Simulation summary

According to Stillinger-Weber (force field), ZnCd$_{2}$Se$_{2}$Te [I-4m2, tetragonal] has an elastic constant C44 of 27.52 GPa, a Poisson's ratio (Hill average) of 0.300, a longitudinal speed of sound in a polycrystal of 3.820 km/s, a transverse speed of sound in a polycrystal of 2.042 km/s and an elastic Debye temperature of 224.2 K.

According to PET-MAD-S 1.6 (machine-learned potential), NbRuSi [P-62m] has an elastic constant C44 of 91.15 GPa, a Poisson's ratio (Hill average) of 0.320, a longitudinal speed of sound in a polycrystal of 6.242 km/s, a transverse speed of sound in a polycrystal of 3.214 km/s and an elastic Debye temperature of 438.2 K.

According to PET-OMAD-S (machine-learned potential), CsAgO [I4/mmm] (on the lattice of CsAuO) has an elastic constant C44 of 6.69 GPa, a Poisson's ratio (Hill average) of 0.307, a longitudinal speed of sound in a polycrystal of 2.819 km/s, a transverse speed of sound in a polycrystal of 1.487 km/s and an elastic Debye temperature of 167.2 K.

At the PET-OMat-S (machine-learned potential) level, Bi6WO12 [R-3] shows an elastic constant C44 of 28.93 GPa, a Poisson's ratio (Hill average) of 0.313, a longitudinal speed of sound in a polycrystal of 3.589 km/s, a transverse speed of sound in a polycrystal of 1.874 km/s and an elastic Debye temperature of 248.9 K.

At the PET-OMat-S (machine-learned potential) level, CdSnS$_{2}$ [P-3m1, trigonal] (with the lattice vectors of SnHgS$_{2}$) (remark: doubtful: it relaxed to a cell whose proportions differ from the given one's by over 8%) shows an elastic constant C44 of 0.66 GPa and a Poisson's ratio (Hill average) of 0.271.

According to DFT (PBEsol), Ga$_{2}$TlAg$_{3}$S$_{6}$ [I-4, tetragonal] (with the lattice vectors of Ag$_{3}$TlGa$_{2}$Se$_{6}$) has an elastic constant C44 of 27.62 GPa, a Poisson's ratio (Hill average) of 0.221, a longitudinal speed of sound in a polycrystal of 3.496 km/s, a transverse speed of sound in a polycrystal of 2.092 km/s and an elastic Debye temperature of 233.8 K.

According to DFT (PBEsol), MnGe$_{4}$Te$_{5}$ [I4, tetragonal] (remark: not the ground state) has an elastic constant C44 of 17.07 GPa, a largest spin moment on one atom of 4.281 μB, a Poisson's ratio (Hill average) of 0.231, a longitudinal speed of sound in a polycrystal of 3.811 km/s, a transverse speed of sound in a polycrystal of 2.253 km/s and an elastic Debye temperature of 253.5 K.

At the PET-OMAD-S (machine-learned potential) level, Zn$_{5}$Hg$_{2}$S$_{7}$ [R3m, rhombohedral] shows an elastic constant C44 of 22.80 GPa, a Poisson's ratio (Hill average) of 0.331, a longitudinal speed of sound in a polycrystal of 4.376 km/s, a transverse speed of sound in a polycrystal of 2.201 km/s and an elastic Debye temperature of 267.1 K.

According to SevenNet-0 (machine-learned potential), Zr$_{2}$Ba$_{2}$N$_{5}$ [P4/mmm, tetragonal] (with the lattice vectors of Ba$_{2}$Zr$_{2}$O$_{5}$) has an elastic constant C44 of 47.32 GPa, a Poisson's ratio (Hill average) of 0.362, a longitudinal speed of sound in a polycrystal of 5.299 km/s, a transverse speed of sound in a polycrystal of 2.461 km/s and an elastic Debye temperature of 321.2 K.

At the PET-OMAD-S (machine-learned potential) level, Mg2Sn2S3Se [R-3m] shows an elastic constant C44 of 48.12 GPa, a Poisson's ratio (Hill average) of 0.269, a longitudinal speed of sound in a polycrystal of 4.877 km/s, a transverse speed of sound in a polycrystal of 2.742 km/s and an elastic Debye temperature of 328.7 K.

At the MACE-MPA-0 (machine-learned potential) level, Sr$_{3}$Sb$_{2}$P [P-62m, hexagonal] shows an elastic constant C44 of 22.29 GPa, a Poisson's ratio (Hill average) of 0.248, a longitudinal speed of sound in a polycrystal of 3.756 km/s, a transverse speed of sound in a polycrystal of 2.173 km/s and an elastic Debye temperature of 220.8 K.

According to DFT (PBEsol), HfPdMnGa [F-43m] has an elastic constant C44 of 78.59 GPa, a Poisson's ratio (Hill average) of 0.331, a longitudinal speed of sound in a polycrystal of 4.844 km/s, a transverse speed of sound in a polycrystal of 2.432 km/s and an elastic Debye temperature of 331.9 K.

At the PET-OMat-S (machine-learned potential) level, Au$_{9}$MnTi$_{2}$ [P4/mmm, tetragonal] shows an elastic constant C44 of 12.04 GPa, a Poisson's ratio (Hill average) of 0.453, a longitudinal speed of sound in a polycrystal of 2.947 km/s, a transverse speed of sound in a polycrystal of 0.864 km/s and an elastic Debye temperature of 112.6 K.

According to EAM (force field), Ti3Fe2Ag [P4/mmm] has an elastic constant C44 of 69.35 GPa, a Poisson's ratio (Hill average) of 0.362, a longitudinal speed of sound in a polycrystal of 5.142 km/s, a transverse speed of sound in a polycrystal of 2.391 km/s and an elastic Debye temperature of 322.1 K.

At the PET-OMat-S (machine-learned potential) level, Sc3Ni2Al [P4/mmm] shows an elastic constant C44 of 56.25 GPa, a Poisson's ratio (Hill average) of 0.290, a longitudinal speed of sound in a polycrystal of 5.833 km/s, a transverse speed of sound in a polycrystal of 3.171 km/s and an elastic Debye temperature of 408.8 K.

According to PET-OMat-S (machine-learned potential), In$_{7}$N$_{2}$P$_{2}$Sb$_{3}$ [R3m, rhombohedral] has an elastic constant C44 of 16.96 GPa, a Poisson's ratio (Hill average) of 0.349, a Vickers hardness (empirical estimate) of 2.402 GPa, a longitudinal speed of sound in a polycrystal of 3.529 km/s, a transverse speed of sound in a polycrystal of 1.699 km/s and an elastic Debye temperature of 189.3 K.